With r²SCAN+rVV10, we obtain for a C₁₃H₁₄Cl₂N₂Zn(100) slab (P2₁/m) (terminated by Cl (out of C₂Cl), with Cl, ZnH₂, 2 H, C₂H₂, N₂H₂, 2 C (out of C₂Cl) and 2 H beneath) a surface relaxation Δz of the outer Cl atoms (relative to the slab center, outward positive) of 0.06 angstrom.
Calculations on the (110) facet of titanium nitride (TiN) (TiN-terminated, with TiN beneath) with DFT-r2SCAN yield a surface relaxation Δz of the outer Ti atoms (relative to the slab center, outward positive) of -0.17 angstrom and a surface relaxation Δz of the outer N atoms (relative to the slab center, outward positive) of -0.04 angstrom.
With r²SCAN+rVV10, we obtain for the (10-2) surface of YScTe3 (P21/m) (ending in Te over YTe, Sc and Te) a surface relaxation Δz of the outer Te atoms (relative to the slab center, outward positive) of -0.36 angstrom.
With DFT-r2SCAN, we obtain for the (111) surface of Fe2B (Fddd) (ending in Fe over 2 Fe) a surface relaxation Δz of the outer Fe atoms (relative to the slab center, outward positive) of -0.18 angstrom.
Calculations on the (011) surface of LaAg2 (Imma) (ending in Ag over LaAg) with DFT-r2SCAN yield a surface relaxation Δz of the outer Ag atoms (relative to the slab center, outward positive) of -0.23 angstrom.
Calculations on the (100) surface of YbPtSb (F-43m) (ending in half a plane of Pt over YbSb) with DFT-r2SCAN yield a surface relaxation Δz of the outer Pt atoms (relative to the slab center, outward positive) of -0.49 angstrom.
Calculations on a VS₃(102) slab (P2₁/m) (terminated by a half layer of S, with S, V, S, S, a half layer of S and S beneath) with r²SCAN+rVV10 yield a surface relaxation Δz of the outer S atoms (relative to the slab center, outward positive) of -0.29 angstrom.
Calculations on the (100) surface of TaNb5C4 (C2/m) (ending in Nb2C over TaNbC2) with DFT-r2SCAN yield a surface relaxation Δz of the outer Nb atoms (relative to the slab center, outward positive) of -0.10 angstrom and a surface relaxation Δz of the outer C atoms (relative to the slab center, outward positive) of 0.09 angstrom.
Calculations on the (100) surface of HoNiSi2 (Cmcm) (ending in HoNiSi2 over HoNiSi2) with DFT-r2SCAN yield a surface relaxation Δz of the outer Ho atoms (relative to the slab center, outward positive) of -0.09 angstrom, a surface relaxation Δz of the outer Ni atoms (relative to the slab center, outward positive) of -0.03 angstrom and a surface relaxation Δz of the outer Si atoms (relative to the slab center, outward positive) of 0.11 angstrom.
With DFT-r2SCAN, we obtain for an A15 tungsten(110) slab (terminated by a half layer of W, with W beneath) a surface relaxation Δz of the outer W atoms (relative to the slab center, outward positive) of -0.25 angstrom.
With r²SCAN+rVV10, we obtain for the (11-20) surface of InAlSb2 (R3m) (ending in InAlSb2 over InAlSb2) a surface relaxation Δz of the outer In atoms (relative to the slab center, outward positive) of -0.45 angstrom and a surface relaxation Δz of the outer Al atoms (relative to the slab center, outward positive) of -0.62 angstrom.
Calculations on a Co2Si-type dinickel germanide(001) slab (Ni-terminated, with Ge beneath) with DFT-r2SCAN yield a surface relaxation Δz of the outer Ni atoms (relative to the slab center, outward positive) of -0.19 angstrom.
Calculations on a SrRh₂O₄(001) slab (Pmmn) (terminated by a half layer of Rh, with Sr beneath) with DFT-r2SCAN yield a surface relaxation Δz of the outer Rh atoms (relative to the slab center, outward positive) of -0.38 angstrom.
With DFT-r2SCAN, we obtain for a ZrNi₂Si₂(101) slab (I4/mmm) (terminated by a half layer of Zr, with Ni beneath) a surface relaxation Δz of the outer Zr atoms (relative to the slab center, outward positive) of -0.37 angstrom.
Calculations on the (010) facet of zinc germanium nitride (ZnGeN₂) (P2₁/c) (ZnGeN₂-terminated, with ZnGeN₂ beneath) with DFT-r2SCAN yield a surface relaxation Δz of the outer N atoms (relative to the slab center, outward positive) of -0.02 angstrom, a surface relaxation Δz of the outer Ge atoms (relative to the slab center, outward positive) of -0.26 angstrom and a surface relaxation Δz of the outer Zn atoms (relative to the slab center, outward positive) of -0.20 angstrom.
Calculations on a Sr₂MgAu₄Al₃(112) slab (P-4m2) (Al-terminated, with Au beneath) with DFT-r2SCAN yield a surface relaxation Δz of the outer Al atoms (relative to the slab center, outward positive) of -0.13 angstrom.
Calculations on the (011) surface of K2AgTaS4 (Fddd) (ending in K over S) with r²SCAN+rVV10 yield a surface relaxation Δz of the outer K atoms (relative to the slab center, outward positive) of -0.29 angstrom.
Calculations on a Zr₅Pb₃O(11-22) slab (P6₃/mcm) (Zr₂Pb-terminated, with 2 Pb beneath) with DFT-r2SCAN yield a surface relaxation Δz of the outer Zr atoms (relative to the slab center, outward positive) of -0.49 angstrom and a surface relaxation Δz of the outer Pb atoms (relative to the slab center, outward positive) of 0.17 angstrom.
With DFT-r2SCAN, we obtain for a wurtz-stannite Ag₂CdGeS₄(010) slab (Ag₂S₂-terminated, with GeS beneath) a surface relaxation Δz of the outer Ag atoms (relative to the slab center, outward positive) of -0.55 angstrom and a surface relaxation Δz of the outer S atoms (relative to the slab center, outward positive) of 0.13 angstrom.
With r²SCAN+U, we obtain for the (110) surface of Ta2VO6 (P42/mnm) (ending in 2 O over O) a surface relaxation Δz of the outer O atoms (relative to the slab center, outward positive) of -0.07 angstrom.
With DFT-r2SCAN, we obtain for a CaP₄(10-2) slab (P2₁/c) (P-terminated, with P and Ca beneath) a surface relaxation Δz of the outer P atoms (relative to the slab center, outward positive) of -0.03 angstrom.
With DFT-r2SCAN, we obtain for a cadmium germanium phosphide chalcopyrite(101) slab (terminated by a half layer of P, with Cd beneath) a surface relaxation Δz of the outer P atoms (relative to the slab center, outward positive) of -0.38 angstrom.
With r²SCAN+rVV10, we obtain for the (100) surface of CaAuBi (F-43m) (ending in half a plane of Au over CaBi) a surface relaxation Δz of the outer Au atoms (relative to the slab center, outward positive) of -0.74 angstrom.
With r²SCAN+rVV10, we obtain for a BaZn₂Sb₂(001) slab (Pnma) (Ba-terminated, with Sb beneath) a surface relaxation Δz of the outer Ba atoms (relative to the slab center, outward positive) of -0.47 angstrom.